Task: estimate the HSE06 on r²SCAN geometries result for an O atom (bonded to 2 Ga and 1 Zn; 3.07 Å from the defect) at an O vacancy (charge +2; the missing O was bonded to 2 In and 2 Zn; nearest metals Zn at 2.2 Å, In at 2.4 Å, In at 2.4 Å, Ga at 3.0 Å and Zn at 3.5 Å) in amorphous form of InGaZnO4 (remark: such values missed their lab check; a learned potential made the glass; includes a lasting rearrangement of the glass).
Answer: electric quadrupole coupling constant C_Q of the O-17 nucleus 4.66 MHz

Q: What does HSE06 on r²SCAN geometries give for an O atom (bonded to 1 Ga and 3 Zn; 3.35 Å from the defect) at an O vacancy holding two H (charge 0; as two H on metals; the missing O was bonded to 2 Ga and 1 Zn; nearest metals Ga at 1.7 Å, Zn at 1.9 Å, Ga at 2.9 Å, Zn at 3.4 Å and Zn at 3.6 Å) in amorphous Ga-Zn oxide (Ga:Zn = 1:5) (remark: such values missed their lab check; a learned potential made the glass; includes a lasting rearrangement of the glass; the sign means little, as η is near 1)?
A: The electric quadrupole coupling constant C_Q of the O-17 nucleus is 2.49 MHz.

Task: estimate the LAK on r²SCAN geometries result for an O atom (bonded to 1 In and 2 Ga at 1.83 to 2.12 Å) in a-In–Ga–Zn–O with cation ratio In:Ga:Zn = 2:1:1 (no defects, quench #4) (remark: such values missed their lab check; a learned potential made the glass).
Answer: electric quadrupole coupling constant C_Q of the O-17 nucleus 3.79 MHz

Task: estimate the r²SCAN result for an O atom (bonded to 2 In and 2 Zn; 3.38 Å from the defect) at interstitial H (charge -1; as a hydroxyl; nearest metals Zn at 2.1 Å, In at 2.5 Å, In at 2.5 Å, In at 2.6 Å and In at 3.2 Å) in amorphous In-Zn-O with In:Zn = 5:1 (remark: such values missed their lab check; a learned potential made the glass; it may ionize in a larger cell; metals trap two of the electrons, and in HSE06 such forms are almost never as stable as charge +1).
Answer: electric quadrupole coupling constant C_Q of the O-17 nucleus -2.27 MHz and EFG tensor asymmetry 0.76

Task: estimate the LAK on r²SCAN geometries result for an O atom (bonded to 1 Ga and 2 Zn; 2.81 Å from the defect) at interstitial H (charge -1; as a hydroxyl; nearest metals Zn at 2.4 Å, Ga at 2.5 Å, Zn at 3.0 Å, In at 3.2 Å and Ga at 3.3 Å) in a-In–Ga–Zn–O with cation ratio In:Ga:Zn = 4:2:3 (remark: such values missed their lab check; a learned potential made the glass; it may ionize in a larger cell; metals trap two of the electrons, and in HSE06 such forms are almost never as stable as charge +1; includes a lasting rearrangement of the glass).
Answer: electric quadrupole coupling constant C_Q of the O-17 nucleus 4.65 MHz

Task: estimate the LAK on r²SCAN geometries result for an O atom (bonded to 2 In and 1 Ga; 3.09 Å from the defect) at an O vacancy (charge +2; the missing O was bonded to 2 In and 1 Ga; nearest metals In at 2.2 Å, In at 2.4 Å, Ga at 2.8 Å, Ga at 3.1 Å and Ga at 3.4 Å) in amorphous In-Ga-O with In:Ga = 1:1 (remark: such values missed their lab check; a learned potential made the glass; includes a lasting rearrangement of the glass).
Answer: electric quadrupole coupling constant C_Q of the O-17 nucleus 5.11 MHz

Task: estimate the r²SCAN result for an O atom (bonded to 1 In, 1 Ga and 2 Zn; 3.71 Å from the defect) at interstitial H (charge +1; as a hydroxyl; nearest metals Zn at 2.3 Å, Zn at 2.3 Å, Zn at 2.5 Å, In at 2.6 Å and In at 2.7 Å) in a-In–Ga–Zn–O with cation ratio In:Ga:Zn = 3:1:2 (remark: such values missed their lab check; a learned potential made the glass).
Answer: electric quadrupole coupling constant C_Q of the O-17 nucleus -2.17 MHz and EFG tensor asymmetry 0.23

Task: estimate the LAK on r²SCAN geometries result for an O atom (bonded to 2 In and 1 Ga; 3.55 Å from the defect) at interstitial H (charge +1; as a hydroxyl; nearest metals In at 2.4 Å, Ga at 2.5 Å, In at 2.6 Å, Ga at 3.0 Å and Ga at 3.4 Å) in amorphous In-Ga-O with In:Ga = 1:5 (remark: such values missed their lab check; a learned potential made the glass).
Answer: electric quadrupole coupling constant C_Q of the O-17 nucleus 5.07 MHz

Task: estimate the r²SCAN result for an O atom (bonded to 3 Ga at 1.81 to 1.90 Å) in amorphous form of Ga2O3 (no defects, quench #4) (remark: such values missed their lab check; a learned potential made the glass).
Answer: electric quadrupole coupling constant C_Q of the O-17 nucleus 5.19 MHz and EFG tensor asymmetry 0.27

Task: estimate the r²SCAN result for an O atom (bonded to 3 In and 1 Ga; 2.83 Å from the defect) (the lower in coupling of 2 such) at an O vacancy holding one H (charge +1; as H on metal; the missing O was bonded to 4 In; nearest metals In at 2.0 Å, In at 2.3 Å, In at 2.6 Å, In at 2.7 Å and Ga at 3.4 Å) in a-In–Ga–Zn–O with cation ratio In:Ga:Zn = 10:1:1 (remark: such values missed their lab check; a learned potential made the glass).
Answer: electric quadrupole coupling constant C_Q of the O-17 nucleus -2.91 MHz and EFG tensor asymmetry 0.73

Task: estimate the LAK on r²SCAN geometries result for an O atom (of a hydroxyl; neighbours In at 2.20 Å (which has 6 O), Zn at 2.23 Å (4 O), In at 2.33 Å (6 O); H at 0.974 Å; 0.97 Å from the defect) at interstitial H (charge +1; as a hydroxyl; nearest metals In at 2.6 Å, Zn at 2.6 Å, In at 2.7 Å, In at 2.8 Å and Ga at 3.2 Å) in a-In–Ga–Zn–O with cation ratio In:Ga:Zn = 4:1:1 (remark: such values missed their lab check; a learned potential made the glass).
Answer: electric quadrupole coupling constant C_Q of the O-17 nucleus -6.20 MHz and EFG tensor asymmetry 0.19

Q: What does HSE06 on r²SCAN geometries give for an O atom (bonded to 3 In and 1 Ga; to 3 In without the defect; 3.72 Å from the defect) at an O vacancy (charge +2; the missing O was bonded to 1 In and 2 Ga; nearest metals Ga at 2.0 Å, In at 2.1 Å, Ga at 2.3 Å, Zn at 2.7 Å and In at 3.4 Å) in a-In–Ga–Zn–O with cation ratio In:Ga:Zn = 3:1:1 (remark: such values missed their lab check; a learned potential made the glass)?
A: The electric quadrupole coupling constant C_Q of the O-17 nucleus is 1.97 MHz.

Q: What does LAK on r²SCAN geometries give for an O atom (bonded to 2 In and 2 Zn; 2.96 Å from the defect) at interstitial H (charge -1; as H on metal; nearest metals Zn at 1.6 Å, Zn at 1.9 Å, In at 2.9 Å, Zn at 3.0 Å and Zn at 3.0 Å) in amorphous In-Zn-O with In:Zn = 1:3 (remark: such values missed their lab check; a learned potential made the glass; usually not the lowest form at this charge)?
A: The electric quadrupole coupling constant C_Q of the O-17 nucleus is -1.92 MHz.

Task: estimate the HSE06 on r²SCAN geometries result for an O atom (bonded to 3 In and 1 Zn at 1.92 to 2.27 Å) in amorphous In-Ga-Zn oxide (In:Ga:Zn = 2:1:2) (defect-free, quenched sample 4) (remark: such values missed their lab check; a learned potential made the glass).
Answer: electric quadrupole coupling constant C_Q of the O-17 nucleus 1.35 MHz

Q: What does LAK on r²SCAN geometries give for an O atom (bonded to 3 Ga; 3.63 Å from the defect) at interstitial H (charge -1; as a hydroxyl; nearest metals Ga at 2.6 Å, Zn at 2.7 Å, Ga at 3.1 Å, Ga at 3.2 Å and Ga at 3.3 Å) in amorphous Ga-Zn oxide (Ga:Zn = 5:1) (remark: such values missed their lab check; a learned potential made the glass; metals trap two of the electrons, and in HSE06 such forms are almost never as stable as charge +1; includes a lasting rearrangement of the glass)?
A: The electric quadrupole coupling constant C_Q of the O-17 nucleus is 5.97 MHz.

Q: What does LAK on r²SCAN geometries give for an O atom (bonded to 3 In and 1 Zn; 3.35 Å from the defect) at interstitial H (charge +1; as a hydroxyl; nearest metals In at 2.5 Å, In at 2.6 Å, In at 2.9 Å, In at 3.2 Å and Zn at 3.2 Å) in amorphous In-Zn-O with In:Zn = 1:1 (remark: such values missed their lab check; a learned potential made the glass; includes a lasting rearrangement of the glass)?
A: The electric quadrupole coupling constant C_Q of the O-17 nucleus is 1.76 MHz.

Q: What does r²SCAN give for an O atom (bonded to 3 In; 3.04 Å from the defect) at an O vacancy holding one H (charge +1; as H on metal; the missing O was bonded to 3 In; nearest metals In at 1.9 Å, In at 2.3 Å, In at 2.4 Å, In at 3.4 Å and In at 4.0 Å) in amorphous form of In2O3 (remark: such values missed their lab check; a learned potential made the glass)?
A: The electric quadrupole coupling constant C_Q of the O-17 nucleus is 4.59 MHz and the EFG tensor asymmetry is 0.45.

Q: What does r²SCAN give for an O atom (of a hydroxyl; neighbours Ga at 1.86 Å (which has 4 O), Zn at 1.93 Å (4 O); H at 1.001 Å; 1.0 Å from the defect) at interstitial H (charge +1; as a hydroxyl; nearest metals Zn at 2.3 Å, Ga at 2.4 Å, Zn at 2.6 Å, Zn at 2.8 Å and Ga at 3.1 Å) in amorphous Ga-Zn-O with Ga:Zn = 2:1 (remark: such values missed their lab check; a learned potential made the glass)?
A: The electric quadrupole coupling constant C_Q of the O-17 nucleus is 5.94 MHz and the EFG tensor asymmetry is 0.57.

Task: estimate the r²SCAN result for an O atom (bonded to 3 In; to 3 In and 1 Ga without the defect; 3.99 Å from the defect) at an O vacancy holding one H (charge +1; as H on metal; the missing O was bonded to 3 In and 1 Ga; nearest metals In at 1.9 Å, In at 2.5 Å, In at 2.6 Å, Ga at 2.7 Å and Zn at 3.0 Å) in a-In–Ga–Zn–O with cation ratio In:Ga:Zn = 1:2:1 (remark: such values missed their lab check; a learned potential made the glass; includes a lasting rearrangement of the glass).
Answer: electric quadrupole coupling constant C_Q of the O-17 nucleus 4.24 MHz and EFG tensor asymmetry 0.31

Q: What does r²SCAN with semicore states give for an O atom (bonded to 1 In and 3 Zn at 1.94 to 2.17 Å) in amorphous In-Zn-O with In:Zn = 1:2 (no defects, quench #2) (remark: such values missed their lab check; a learned potential made the glass)?
A: The electric quadrupole coupling constant C_Q of the O-17 nucleus is 1.52 MHz.

Task: estimate the LAK on r²SCAN geometries result for an O atom (bonded to 1 Ga and 2 Zn; to 1 Ga and 3 Zn without the defect; 2.92 Å from the defect) at an O vacancy (charge 0; the missing O was bonded to 1 In and 2 Zn; nearest metals In at 1.8 Å, Zn at 1.8 Å, Zn at 2.2 Å, Zn at 2.8 Å and In at 3.4 Å) in amorphous In-Ga-Zn oxide (In:Ga:Zn = 1:1:2) (remark: such values missed their lab check; a learned potential made the glass).
Answer: electric quadrupole coupling constant C_Q of the O-17 nucleus 2.83 MHz